Computed values

[r²SCAN+rVV10] hydroxylated α-cristobalite SiO2(101) (single silanols, 4.9 OH/nm²), band of the symmetric C-H stretch of CH3 bonded to C (mixed with the antisymmetric C-H stretch of CH2 bonded to C and N; 3 modes per cell) at the reacting site after the step O-H* + Hf(NEtMe)4 → O-Hf(NEtMe)3* + HNEtMe, 1.6 nm² surface cell (remark: such values missed their lab check in r2SCAN+rVV10; the product may have lower forms): harmonic wavenumber (intensity-weighted mean) = 3012 cm-1, anharmonic wavenumber (Morse estimate) = 2882 cm-1, harmonic wavenumber with D in place of H = 2164 cm-1